First-principles data

Formula	Space group	System	Method	Remark	Result	experimental value
gray As	R-3m	(11-20) surface, 13.3 Å film	DFT (PBE)	-	surface energy γ 0.7 J m⁻²	-
LaPd2Sb2	P4/nmm	neutral O interstitial, 30-atom cell, from the pure elements	r2SCAN meta-GGA	-	E_f -1.7 eV	-
beta-MoSi2	P6222	(0001) surface, 4.4 Å film	DFT (PBE)	-	work function φ 4.2 eV	MoSi2 (I4/mmm): work function = 4.5 eV
PtPdSi2	Pmn21	(100) surface, 7.1-Å-thick slab	DFT (PBE)	-	work function φ 4.8 eV	-
K5RbS6	Amm2	neutral vacant sulfur site (Va_S) (site 1 of 2), 36-atom cell, chemical potentials of the pure elements	DFT (PBE)	-	E_f 1.0 eV	-
ordered W0.75Mo0.25Si2	Immm	-	DFT (PBE)	-	unit cell dimension a 4.564 Å; cell length b 7.869 Å; c lattice constant 9.127 Å; volumetric mass density 8.837 g/cc; mean nearest-neighbor separation 2.609 Å; minimum atomic pair distance r_min 2.598 Å	-
rutile tin dioxide	P42/mnm	(110) surface, 10.1-Å-thick slab	RPBE	doubtful: it includes the strain energy of another functional's geometry	surface energy γ 0.9 J m⁻²	-
MnS2 (manganese disulfide)	Pa-3	(001) surface, 10.9-Å-thick slab	r2SCAN meta-GGA	-	D(E) averaged from about 0.2 eV below to about 0.2 eV above E_F 0.202 states/eV per atom; spin polarisation of the electronic states near the Fermi level -88.84 %; highest spin moment of any atom 3.218 μ_B	-
YRu2Si2	I4/mmm	(100) surface, 8.3 Å film	r2SCAN meta-GGA	-	work function φ 4.5 eV	-
2H-gallium(II) sulfide	-	free-standing 2D crystal, 1 monolayer	vdW-DF2	-	hole eff. mass (directional harmonic avg.) 2.423 m_e	-
MgCd2Zn3O6	Cm	neutral vacant cadmium site (Va_Cd) (site 2 of 2), 36-atom cell, chemical potentials of the pure elements	r²SCAN+rVV10	-	E_f 5.3 eV	-
cubic strontium fluoride	Fm-3m	(111) surface, 6.7-Å-thick slab	DFT (PBEsol)	-	calculated E_g (direct) 6.501 eV	-